Computed values

PET-OMat-S+D3(BJ) (machine-learned potential) gives ScAsSe₂Te (R3m) (constrained to the ScSbSe₂Te lattice) a lowest optical phonon at the zone centre (negative if imaginary) of 43.41 cm⁻¹.

PET-MAD-S 1.6 (machine-learned potential) predicts that LaAl₂Ge₂ (P-3m1) (-0.75% isotropic strain within the (0001) plane) has a lowest optical phonon at the zone centre (negative if imaginary) of 95.08 cm⁻¹.

MACE-MPA-0 (machine-learned potential) predicts that Sc₃In₂N₅ (Immm) has a lowest optical phonon at the zone centre (negative if imaginary) of 96.25 cm⁻¹.

PBEsol predicts that MnP-type PtGe (Pnma) has a lowest optical phonon at the zone centre (negative if imaginary) of 48.41 cm⁻¹.

PET-OMat-S (machine-learned potential) predicts that Ca₃AsSb (Pm-3m) (+2.4% strain along [110], no Poisson relaxation) has a lowest optical phonon at the zone centre (negative if imaginary) of -62.89 cm⁻¹.

MACE-MPA-0 (machine-learned potential) predicts that TiWN₂ (R-3m) has a lowest optical phonon at the zone centre (negative if imaginary) of -80.11 cm⁻¹.

SevenNet-l3i5 (machine-learned potential) gives TiMo (Cmmm) (+1% uniaxial strain along [010], other dimensions held) a lowest optical phonon at the zone centre (negative if imaginary) of 105.7 cm⁻¹.

optB88-vdW gives rhombohedral WS₂ (+2% isotropic strain within the (10-10) plane) a lowest optical phonon at the zone centre (negative if imaginary) of 282.9 cm⁻¹.

PET-OMat-S (machine-learned potential) gives Cs2BaZrS4 (P-3m1) a lowest optical phonon at the zone centre (negative if imaginary) of 26.87 cm⁻¹.

PBEsol gives a sheet of TaS₂ a lowest optical phonon at the zone centre (negative if imaginary) of 225.2 cm⁻¹.

MACE-MPA-0+D3(BJ) (machine-learned potential) predicts that Sc₃TaO₇ (C222₁) has a lowest optical phonon at the zone centre (negative if imaginary) of -60.78 cm⁻¹.

PBEsol gives Li₄AsH (I4₁/a) (-0.75% uniaxial deformation along [001]) a lowest optical phonon at the zone centre (negative if imaginary) of 74.28 cm⁻¹, a mean electronic relative permittivity of 7.433 and a long-wavelength refractive index (mean over directions) of 2.726.

PBEsol predicts that Y2Al3N5 (Immm) has a lowest optical phonon at the zone centre (negative if imaginary) of -247.3 cm⁻¹.

PBE predicts that cubic CsO₄Cl ((111) biaxial strain, ε∥ = +3.6%, ε⊥ = 0) has a lowest optical phonon at the zone centre (negative if imaginary) of -40.87 cm⁻¹.

SevenNet-0 (machine-learned potential) gives Pb₃Ru₂O₇ (I4/mmm) a lowest optical phonon at the zone centre (negative if imaginary) of -131.8 cm⁻¹.

SevenNet-l3i5 (machine-learned potential) gives HgZn4Te5 (I-4m2) a lowest optical phonon at the zone centre (negative if imaginary) of 26.58 cm⁻¹.

PBEsol gives InGa3AlP5 (R3m) (+2.25% biaxial strain in the (0001) plane) a lowest optical phonon at the zone centre (negative if imaginary) of 47.59 cm⁻¹.

LDA gives Mg₃ZnO₄ (P4/mmm) (-4.5% uniaxial deformation along [001]) a lowest optical phonon at the zone centre (negative if imaginary) of 146.8 cm⁻¹, a mean electronic relative permittivity of 3.526, a long-wavelength refractive index (mean over directions) of 1.878 and a birefringence (extraordinary less ordinary index) of -0.062.

PBEsol predicts that TaMo (Cmmm) has a lowest optical phonon at the zone centre (negative if imaginary) of 172.8 cm⁻¹.

PET-OMat-S (machine-learned potential) gives Ni3Au3Sn2 (Pm) a lowest optical phonon at the zone centre (negative if imaginary) of 30.61 cm⁻¹.

PET-OMat-S (machine-learned potential) predicts that Pd₂NiSi₆ (I4/mmm) (constrained to the Co₂NiSi₆ lattice) has a lowest optical phonon at the zone centre (negative if imaginary) of 77.47 cm⁻¹.

LDA gives a sheet of CoCl2 a lowest optical phonon at the zone centre (negative if imaginary) of 161.1 cm⁻¹.

PBEsol gives MgCd2ZnS4 (P3m1) (+1.5% biaxial strain in the (0001) plane) a lowest optical phonon at the zone centre (negative if imaginary) of 35.87 cm⁻¹, a mean electronic relative permittivity of 5.608 and a long-wavelength refractive index (mean over directions) of 2.368.

MACE-MPA-0 (machine-learned potential) predicts that FeCo₂CSn (P4/mmm) has a lowest optical phonon at the zone centre (negative if imaginary) of 129.6 cm⁻¹.

GFN1-xTB (tight binding) gives Al₄NP₂As (R3m) a lowest optical phonon at the zone centre (negative if imaginary) of 45.76 cm⁻¹.

GFN1-xTB (tight binding) gives SnSi₇ (P-43m) (-1% isotropic strain within the (001) plane) a lowest optical phonon at the zone centre (negative if imaginary) of 68.59 cm⁻¹.

PET-OMat-S (machine-learned potential) predicts that FeVAs₂ (P-3m1) has a lowest optical phonon at the zone centre (negative if imaginary) of 182.7 cm⁻¹.

PBEsol predicts that a sheet of BiSbSeTe₂ (strained +1% along both in-plane axes) has a lowest optical phonon at the zone centre (negative if imaginary) of 43.01 cm⁻¹.

PW91 predicts that wurtzite GaN has a lowest optical phonon at the zone centre (negative if imaginary) of 132.8 cm⁻¹.

PBEsol predicts that Si3C (R3m) (-3% uniaxial strain along [0001]) has a lowest optical phonon at the zone centre (negative if imaginary) of 136.2 cm⁻¹.

PET-MAD-S 1.6 (machine-learned potential) gives Ge₇C (P3m1) a lowest optical phonon at the zone centre (negative if imaginary) of 53.63 cm⁻¹.

rVV10 gives Sc2Ge2Te5 (P-3m1) a lowest optical phonon at the zone centre (negative if imaginary) of -28.01 cm⁻¹.